Task: estimate the DFT (PBEsol) result for FePd4Co4 [C2/m].
Answer: mean bond length between the Co site and its 12 nearest neighbours 2.598 Å

Task: estimate the DFT (r2SCAN) result for FePt2Co6 [C2/m, No. 12].
Answer: mean bond length between the Co site and its 12 nearest neighbours 2.568 Å

Task: estimate the DFT (PBEsol) result for Co4Ge [C2/c, No. 15].
Answer: mean bond length between the Co site and its 12 nearest neighbours 2.518 Å

Q: What does DFT (PBEsol) give for CoPd3Ni [Cm, No. 8]?
A: The mean bond length between the Co site and its 12 nearest neighbours is 2.636 Å.

Task: estimate the DFT (r2SCAN) result for Co2Cu3Au3 [P2/m].
Answer: mean bond length between the Co site and its 12 nearest neighbours 2.658 Å

Q: What does DFT (PBEsol) give for Pd3Co2In2 [C2/m]?
A: The mean bond length between the Co site and its 12 nearest neighbours is 2.720 Å.